Calculated properties

BaLaNO (Pca2$_1$) by HSE06 -> formation energy -1.94 eV/atom
ordered InP$_{0.4}$As$_{0.6}$ (I$\bar{4}$m2) by LDA (remark: doubtful: it includes the strain energy of another functional's geometry) -> formation energy -0.20 eV/atom
Ba$_3$Mg$_2$Zn (P4/mmm) by PBEsol -> formation energy -0.09 eV/atom
Ge$_3$Si$_4$C$_3$ (Cm) by LAK (remark: doubtful: it includes the strain energy of another functional's geometry) -> formation energy 0.31 eV/atom
BaSrHfS4 (Cmmm) by PET-OMat-S (machine-learned potential) -> formation energy -1.88 eV/atom
TiIrGe (Pnma) by PBEsol -> formation energy -0.76 eV/atom
strontium ruthenium iron germanide (SrRuFeGe2) (No. 119) by HSE06 (remark: doubtful) -> formation energy -0.41 eV/atom
Ca$_2$IrPdZn (Imm2) by optB88-vdW (remark: doubtful: it includes the strain energy of another functional's geometry) -> formation energy -0.67 eV/atom